According to r²SCAN, the (110) surface plane of Mn<sub>2</sub>FeGe<sub>3</sub> (space group Cmmm) has a surface energy γ of 1.3 J/m². According to r²SCAN+rVV10, the (221) surface plane of Gd<sub>3</sub>ScO<sub>6</sub> (space group Cmc2<sub>1</sub>) has a surface energy γ of 1.3 J/m². At the r²SCAN+rVV10 level, the (201) surface of In3SbS6 (space group P21/m) shows a surface energy γ of 0.3 J/m². According to r²SCAN, the (310) surface plane of V<sub>3</sub>InN (space group Pm-3m) has a surface energy γ of 2.0 J/m².